Computed values

According to r2SCAN on HSE06 geometries, the hydrogen–titanium complex (H$_{i}$–Ti$_{Hf}$) in ferroelectric orthorhombic hafnium oxide (charge 0, spin 1/2, about C1 symmetry, nucleus: Hf with 7 O at 2.03 to 2.23 Å, 3.89 Å from the atom with the most spin) (remark: the electron may be partly the host's own) has a Voronoi atomic spin population ρ of 0.004 electrons.